Computed values

SrCa2 (P4/nmm) by DFT-r2SCAN → formation energy per atom 0.01 eV/atom
CH5N7O3 (C2/c, No. 15) by r2SCAN+rVV10 → formation energy per atom -0.14 eV/atom
C13H10N4O (P-1, No. 2) by r2SCAN+rVV10 → formation energy per atom -0.03 eV/atom
Li-Rh-Be compound LiRh2Be2 (P4/mbm, No. 127) by DFT-r2SCAN → formation energy per atom -0.52 eV/atom
La4Rh3Ga (Pmm2) by DFT-r2SCAN → formation energy per atom -0.74 eV/atom
Mg5VI12 (magnesium vanadium iodide) (C2/m, No. 12) by r2SCAN+U+rVV10 → formation energy per atom -1.15 eV/atom
YPt4ZnAl2 (R-3m) by DFT-r2SCAN → formation energy per atom -1.03 eV/atom
PSbSr3 (P2_1/c, No. 14) by r2SCAN+rVV10 → formation energy per atom -1.23 eV/atom
BaSrMg2 (Fm-3m) by DFT-r2SCAN → formation energy per atom -0.05 eV/atom
F4KOOs (C2/m, No. 12) by DFT-r2SCAN → formation energy per atom -2.24 eV/atom
Rb2TeF7 (C2/c) by DFT-r2SCAN → formation energy per atom -2.50 eV/atom
AsBi2Sc4Se (P2/m, No. 10) by DFT-r2SCAN → formation energy per atom -1.26 eV/atom
K3AgNp2Se6 (potassium silver neptunium selenide) (C2/m, No. 12) by r2SCAN+rVV10 → formation energy per atom -1.43 eV/atom
CsMo6Se7 (R-3) by DFT-r2SCAN → formation energy per atom -0.75 eV/atom
Nb4WGe3 (I4/mcm) by DFT-r2SCAN → formation energy per atom -0.45 eV/atom
Ca-Ag compound Ca3Ag11 (Immm, No. 71) by DFT-r2SCAN → formation energy per atom -0.17 eV/atom